First-principles data

Compound	Symmetry	Theory	Mean atomic volume [Å³/atom]
Cu3Cl2Br	I4/mmm	GFN1-xTB (tight binding)	17.8